Computed values

* (110) face of bare tantalum, ordered monolayer of the sulfonic acid C4H10O3S (R-SO3H → RSO3* + ½ H2, R = butyl), coverage 4.35 molecules nm⁻², 1 per surface cell: optB88-vdW on rev-vdW-DF2 geometries (remark: not checked against measurements; noisy by about 0.05 eV) work function of the surface without the monolayer 4.99 eV
* (110) face of bare niobium, ordered monolayer of the carboxylic acid C5H10O2 (R-COOH → RCOO* + ½ H2, R = butyl), coverage 4.34 molecules nm⁻², 1 per surface cell: rev-vdW-DF2 (remark: not checked against measurements) work function of the surface without the monolayer 4.68 eV